DFT results

r²SCAN+rVV10 gives NH3 adsorbed on a full inhibitor layer of acetic acid (bound by AcOH → C2H3O2* + ½ H2; 7.6 per nm²) on clean (0001) surface of ruthenium (slab cell with a surface area of 1.57 nm²) (remark: includes a rearrangement of the surface) a shortest distance from the molecule's N to the surface's Ru of 2.11 Å, a shortest distance from the molecule's H to the surface's O of 1.82 Å and a net molecular charge in the adsorbed state (Bader partitioning) of 0.19 e.